We ran r2SCAN on Sc₄Mn₂Zn₃C₃ [C2/c, No. 15] and found that its magnetization M is 0.00 μB/atom.
When LaYCo₂Si₄ [Amm2, No. 38] is calculated with r2SCAN, the magnetization M is 0.00 μB/atom.
We ran r2SCAN+U+rVV10 on manganese(II) fluorosulfate [P3̄, No. 147] and found that its magnetization M is 0.00 μB/atom.
We ran r2SCAN on AgHg(SO₄)₂ [C2/m, No. 12] and found that its magnetization M is 0.00 μB/atom.
When Y₃PdSi₃ [Imm2, No. 44] is calculated with r2SCAN, the magnetization M is 0.07 μB/atom.
When TaVMn [Imma, No. 74] is calculated with r2SCAN, the magnetization M is 0.00 μB/atom.
We ran r2SCAN on Nb₂CoGa₃ [P6₃/mmc, No. 194] and found that its magnetization M is 0.00 μB/atom.
When Ce3BiO4 [P4/mmm] is calculated with r2SCAN+U, the magnetization M is 0.27 μB/atom.
When Mn₂FeAl [P4mm, No. 99] is calculated with r2SCAN, the magnetization M is 0.78 μB/atom.
We ran r2SCAN on MnRh₅Zn₆ [Immm, No. 71] and found that its magnetization M is 0.00 μB/atom.
When KCuNpCl6 [P-31c] is calculated with r2SCAN+U+rVV10, the magnetization M is 0.33 μB/atom.
When ScFePt₆ [P4/mmm, No. 123] is calculated with r2SCAN, the magnetization M is 0.65 μB/atom.
When SrBe₂MnF₈ [C2/m, No. 12] is calculated with r2SCAN+U, the magnetization M is 0.42 μB/atom.
We ran r2SCAN on NaMnSeS [Pmmn, No. 59] and found that its magnetization M is 0.00 μB/atom.
We ran r2SCAN+U on Na₂CaMnF₆ [R3, No. 146] and found that its magnetization M is 0.50 μB/atom.
We ran r2SCAN on CuCo5S8 [F-43m] and found that its magnetization M is 0.14 μB/atom.
We ran r2SCAN on CaCo₂Si₂N [I4/mmm, No. 139] and found that its magnetization M is 0.11 μB/atom.
We ran r2SCAN on Ba₂AlSi [P2₁/m, No. 11] and found that its magnetization M is 0.20 μB/atom.
When orthorhombic CuFe₂S₃ is calculated with r2SCAN, the magnetization M is 0.00 μB/atom.
We ran r2SCAN on Ta₆PtSn [Pm3̄, No. 200] and found that its magnetization M is 0.09 μB/atom.
When La₃PtGe₂ [Pnma, No. 62] is calculated with r2SCAN, the magnetization M is 0.15 μB/atom.
When BaSr4Ca15 [P4/mmm] is calculated with r2SCAN, the magnetization M is 0.00 μB/atom.
We ran r2SCAN+U on RbMoO(PO4)Cl [P4/nmm] and found that its magnetization M is 0.00 μB/atom.
We ran r2SCAN+U on CsNa2CeI6 [R3] and found that its magnetization M is 0.10 μB/atom.